Computed values

Compound & Symmetry & System & Theory & Result \\
\hline
MgZrRuRh & F-43m, #216 & Mn-on-Rh substitution, substituted fraction x = 1/8 & GGA-PBEsol & electronic DOS in a window of about ±0.4 eV centered on the Fermi energy 0.559 states/eV per atom; spin polarization near EF -9.06 %; net spin magnetic moment per cell 3.626 μ_B; largest atomic spin magnetic moment 3.248 μ_B \\
Hf2CoCu3Al2 & P3m1, #156 & - & optB88-vdW & electronic DOS in a window of about ±0.4 eV centered on the Fermi energy 0.522 states/eV per atom \\
Au3Sn2Bi & P21/m & - & TM & electronic DOS in a window of about ±0.4 eV centered on the Fermi energy 0.435 states/eV per atom \\
Zr4NiCu & P4/mcc, #124 & neutral Zr vacancy, cell size N_atoms = 24 & r2SCAN+SOC & electronic DOS in a window of about ±0.4 eV centered on the Fermi energy 1.064 states/eV per atom \\
Nb2Au & I4/mcm & - & v2-sregTM & electronic DOS in a window of about ±0.4 eV centered on the Fermi energy 1.025 states/eV per atom \\
Sc2SiTe & R-3m, #166 & - & HSE & electronic DOS in a window of about ±0.4 eV centered on the Fermi energy 0.129 states/eV per atom \\
Sc5S7 & C2/m, #12 & - & MVS & electronic DOS in a window of about ±0.4 eV centered on the Fermi energy 0.237 states/eV per atom \\
Ca3Ag2Ga & P4/mmm, #123 & La-on-Ca substitution (next to 8 Ag), 16.7% La doping & AM05 & electronic DOS in a window of about ±0.4 eV centered on the Fermi energy 0.664 states/eV per atom \\
TaTe2Se2 & Pma2, #28 & - & HLE17 & electronic DOS in a window of about ±0.4 eV centered on the Fermi energy 0.311 states/eV per atom \\
LaY3As4 & Cmmm, #65 & neutral La self-interstitial, cell size N_atoms = 32 & GGA-PBEsol & electronic DOS in a window of about ±0.4 eV centered on the Fermi energy 0.236 states/eV per atom \\
Cu2SnTe3 & Cm & - & HSE & electronic DOS in a window of about ±0.4 eV centered on the Fermi energy 0.044 states/eV per atom \\
Zr2Al3 & Fdd2 & Ti substituting for Zr, 1 in 12 & HSE12s & electronic DOS in a window of about ±0.4 eV centered on the Fermi energy 0.440 states/eV per atom \\
Ir2ZnGa & P4/mmm, #123 & neutral Ir antisite on the Zn site, cell size N_atoms = 32 & r2SCAN+SOC & electronic DOS in a window of about ±0.4 eV centered on the Fermi energy 0.319 states/eV per atom \\
TaW3Se6Te2 & P3m1, #156 & As-on-Se substitution (site 6 of 6), substituted fraction x = 1/18 & rVV10 & electronic DOS in a window of about ±0.4 eV centered on the Fermi energy 0.379 states/eV per atom \\
Pt5Al3 & Pbam, #55 & Ir-on-Pt substitution (next to 5 Al and 7 Pt), substituted fraction x = 1/20 & LDA & electronic DOS in a window of about ±0.4 eV centered on the Fermi energy 0.267 states/eV per atom \\
Ag2SnSb & P21/m & neutral Ag vacancy (site 2 of 2), 32-atom cell & HISS & electronic DOS in a window of about ±0.4 eV centered on the Fermi energy 0.304 states/eV per atom \\